Simulation summary

Task: estimate the DFT-PBEsol result for cubic Zr₃InN (Pm3̄m) (-3% uniaxial deformation along [001], cell otherwise fixed).
Answer: uniaxial stress, positive in tension -6.174 GPa

Q: What does PET-OMat-S (machine-learned potential) give for rhombohedral Ba₂IrNiZn₆ (R3̄m) (+2% uniaxial deformation along [11̄00], cell otherwise fixed)?
A: The uniaxial stress, positive in tension is 1.696 GPa.

Task: estimate the DFT-PBEsol result for CuZnO2 (P3m1) (-2% uniaxial strain along [1-100]) (remark: doubtful).
Answer: uniaxial stress, positive in tension -1.699 GPa

Task: estimate the DFT-PBEsol result for hexagonal La₃TiSb₅ (P6₃/mcm) (-2% axial strain in the [112̄0] direction).
Answer: uniaxial stress, positive in tension -2.014 GPa

Task: estimate the DFT-PBEsol result for monoclinic Pb₆Cd₄Se₄TeS₅ (Pm) (-4.5% uniaxial deformation along [100], cell otherwise fixed).
Answer: uniaxial stress, positive in tension -4.926 GPa

Q: What does r2SCAN-L give for tetragonal indium bismuthide (InBi) (P4/nmm) (+1% axial strain in the [110] direction)?
A: The uniaxial stress, positive in tension is 0.380 GPa.

Task: estimate the DFT-PBEsol result for tetragonal FeCo₃Al₂ (P4/mmm) (+0.5% axial strain in the [001] direction).
Answer: uniaxial stress, positive in tension 0.987 GPa

Task: estimate the DFT-PBEsol result for tetragonal Ir₃Co (I4/mmm) (-2% axial strain in the [001] direction).
Answer: uniaxial stress, positive in tension -8.458 GPa